Simulation summary

Compound  System  Theory  WF [eV]
HfTi2O  (100)-cut slab, about 9 Å thick (on the ordered crystal's own axes)  HSEsol+SOC  4.12